Computed values

Formula & Symmetry & System & Method & Result \\
\hline
C5Ge2Si3 & R3m & - & HSE & density of states within about 0.2 eV of the Fermi level 0.176 states/eV per atom \\
Rb$_{2}$OsO$_{2}$F$_{4}$ & #12 & +1.5% [010]/[100] shear strain & HISS & calculated band gap 4.2 eV \\
NaTlCaS$_{2}$ & #12 & - & PET-OMAD-S+D3(BJ) (machine-learned potential) & lowest optical phonon at the zone centre (negative if imaginary) 38.67 cm⁻¹ \\
TaRh2Zn & I4/mmm & - & r2SCAN+D3(BJ)+SOC & volume 14 Å³ per atom \\
LaLuY$_{2}$O$_{6}$ & #6 & - & GAM & bulk modulus 122 GPa \\
Ti$_{2}$W & #139 & +1.5% equibiaxial strain in (001) & HISS & volume 17 Å³ per atom \\
Ta4Nb2Mo3W3 & I4/mmm & - & LDA (VWN) & calculated band gap 0.0 eV \\
CaYSi2 & Amm2 & - & GGA-PBEsol & bulk modulus 75 GPa \\